When Ni2Ir5Ge4 in P3m1 is calculated with DFT-PBEsol, the atomic volume is 14 Å³/atom.